{"formula": "rock-salt ErSb", "case": "(1 0 0)-oriented surface", "xc": "DFT-r2SCAN", "work function φ [eV]": 4.1}
{"formula": "monoclinic Pd2AlGe", "sg": "P2_1", "case": "(1 0 0)-oriented surface", "xc": "DFT-r2SCAN", "work function φ [eV]": 4.6}
{"formula": "cubic ZrAl2", "sg": "Fd-3m", "case": "(3 3 1)-oriented surface", "xc": "DFT-r2SCAN", "work function φ [eV]": 3.8}
{"formula": "orthorhombic YCu", "sg": "Cmcm", "case": "(0 1 0)-oriented surface", "xc": "DFT-r2SCAN", "work function φ [eV]": 3.0}
{"formula": "hexagonal Hf5Si3N", "sg": "P6_3/mcm", "case": "(10-10)-oriented surface", "xc": "DFT-PBEsol", "work function φ [eV]": 4.4}
{"formula": "HgCd2", "sg": "P-3m1", "case": "(10-10) surface", "xc": "r2SCAN+rVV10", "work function φ [eV]": 4.0}
{"formula": "Mn5GeSi2", "sg": "Cmcm", "case": "(001) surface", "xc": "DFT-r2SCAN", "work function φ [eV]": 4.1}
{"formula": "rhombohedral HgZr4N3", "sg": "R-3m", "case": "(01-15)-oriented surface", "xc": "DFT-r2SCAN", "work function φ [eV]": 3.1}